DFT results

formula & space group & case & functional & remark & result \\
\hline
zinc-blende InP & F-43m, cubic & In-site Cr (Cr_In), total magnetization (μB): 2 for q = +1, 3 for q = 0 & HSE06 & may be a broken-symmetry spin state; such barriers missed their lab check, and real ones can be far lower & Marcus capture barrier (electron capture at charge +1) 1.18 eV; classical capture barrier from the configuration-coordinate curves (hole capture at charge 0) 0.00 eV; Marcus capture barrier (hole capture at charge 0) 0.00 eV \\
cyclo[C(CCH)CCHCHCH] adsorbed on Rh(211) precovered with 15.0 O per nm² & - & 1.07 nm² cell & rev-vdW-DF2 & the surface itself rearranges; the search may have missed a lower arrangement of the layer & shortest bond from adsorbate C to surface Rh 2.00 Å; longest C-C bond length within the adsorbate 1.50 Å \\
wurtzite OZn & P6_3mc, hexagonal & H at an interstitial site next to a missing Zn atom (H_i–v_Zn), total magnetization (μB): 2 for q = +1, 1 for q = 0 & DD-r2SCAN & - & mass-weighted displacement ΔQ between the charge states (+1/0) 3.12 amu^½ Å; largest displacement of an atom between the charge states (+1/0) 0.22 Å \\
cubic Ir & Fm-3m, cubic & defect pair of aluminum and off-center fluorine, each replacing one iridium atom,, cell with 108 lattice sites, actual separation 4.41 Å, nominal site separation 4.72 Å, 1 bridging host atom, F 3-fold coordinated to Ir & PBEsol on rescaled r2SCAN geometries & the same calculation in r2SCAN missed its lab check on indium's pairs in Cu and Ag; may include binding to the vacancy beside F & binding energy (positive if they attract) 0.042 eV \\
bare W(110) & - & C atom (in C5H5; bonded to H and 2 C, and to 2 W of the surface) of the adsorbed product of the step CoCp2 → Co(C5H5)* + C5H5*, coverage 0.88 per nm² & RPBE ΔSCF on r2SCAN+rVV10 geometries & its lab check passed, but had no case like this; the product may have lower forms & core-level C 1s binding energy (from the Fermi level, calibrated to one measured line) 284.30 eV \\
ferroelectric orthorhombic (Pca2_1) Hf0.5Zr0.5O2(111) sandwiched between short-circuited Pt(111) electrodes & - & 6 cation planes thick, ordered alloy, fcc Pt strained to fit the film, abrupt single-domain model, polarization counted from cubic fluorite, with 1/2 N added for each outermost cation at its top interface, polarized toward the top interface & r2SCAN+rVV10 & the same calculation in HSE06 missed its lab check; an electrode reconstructed & electron barrier (interface that the polarization points away from) 2.39 eV; electron barrier (interface that the polarization points toward) 2.10 eV; hole barrier (interface that the polarization points away from) 2.22 eV; hole barrier (interface that the polarization points toward) 2.52 eV \\
sapphire (Al2O3) & - & missing O atom next to Al-site C (v_O–C_Al), total magnetization (μB): 1 for q = +2, 0 for q = +1 & r2SCAN & one charge is never the lowest (negative U); a lower electronic state was found; such energies were too low in their lab check & vertical emission energy if radiative (electron capture at charge +2) 2.14 eV; vertical photoionization energy (hole release from charge +2) 5.01 eV \\
unsupported 4-cation-layer (010) slab cleaved from ferroelectric o-Hf0.5Zr0.5O2 (Pca21) & - & c-axis polarization, alternating hafnium and zirconium planes, H2O uptake of 2 per 27 Å² per side & PBEsol on r2SCAN+rVV10 geometries & the same calculation in r2SCAN+rVV10 missed its lab check & surface energy (mean of both faces, relative to the crystal and free H2O at 0 K) -0.19 J/m2 \\
Zr(CH3C(CH2)CH3)Cl3* ⟶ ZrCl3* + CH3C(CH2)CH3* over the Al termination of D023-type ZrAl3(110) & - & - & harmonic transition-state theory on RPBE//rev-vdW-DF2 & - & log10 of the forward rate constant in s⁻¹ (200 °C) 2.4; log10 of the forward rate constant in s⁻¹ (300 °C) 4.4; log10 of the forward rate constant in s⁻¹ (400 °C) 5.8; log10 of the backward rate constant in s⁻¹ (300 °C, per site at unit coverages) 5.5 \\
GaN/Si3N4 heterostructure formed on the polar surfaces of GaN & - & N atom (bonded to 1 H at 1.02 Å and 2 Si at 1.75 to 1.89 Å; 3.5 Å from the defect's centre; 1.9 Å into the amorphous Si3N4 from the interface at the N face (000-1) of GaN) at an N vacancy (charge -1; 5.3 Å into the amorphous Si3N4 from the interface at the N face (000-1) of GaN) in a stack & PBEsol ΔSCF on HSE06 geometries & atoms' shifts narrowly missed their lab check; one small model of the interface; includes this model's interface dipole & core-level N 1s binding-energy shift (relative to the mean line inside the GaN without the defect) -0.22 eV; initial-state part of the N 1s shift (relative to the mean line inside the GaN without the defect) -0.87 eV; final-state (screening) part of the N 1s shift (relative to the mean line inside the GaN without the defect) 0.65 eV \\
silanol-terminated SiO2(101) in the α-cristobalite structure, αOH = 4.9 OH/nm² (single silanols only) & - & reaction O-Co(iPr-amd)* + N2H4 → O-Co(NHNH2)* + HiPr-amd (co-reactant's ligand exchange; following O-H* + Co(iPr-amd)2 → O-Co(iPr-amd)* + HiPr-amd; the grafted Co is bonded to one O and one OH of the surface; iPr-amd = N,N'-diisopropylacetamidinato), slab model with a 1.63 nm² lateral cell & HSE06-D3(BJ)//r2SCAN+rVV10 & r2SCAN+rVV10 missed its lab check on barriers; the reference surface isn't in its lowest form; the reference surface relaxed to a lower form & activation barrier (from the adsorbed state) 0.44 eV; transition-state energy (relative to the separated reactants) -0.85 eV; reverse barrier (from the adsorbed products) 0.23 eV; overall barrier (largest rise from any state to a later one, desorption included) 1.96 eV \\
the gas-phase reaction AlMe2(tBu) → AlHMe2 + Me2C=CH2 & - & - & transition-state theory on r2SCAN-D4//PBE0-D3(BJ) & not checked against measurements & log10 of the high-pressure rate constant in s⁻¹ (200 °C) 0.1; log10 of the high-pressure rate constant in s⁻¹ (300 °C) 2.3 \\